Computed values

Q: What does MACE-MPA-0 (machine-learned potential) give for a neutral vacancy on the Ti sublattice in Ti₂InGa (P4/mmm, No. 123) (32-atom cell, from the pure elements)?
A: The E_form is 1.44 eV.